SevenNet-l3i5 (machine-learned potential) gives AgC₂KMo₂ (space group P6̄m2) a volume of 16.2 Å³ per atom.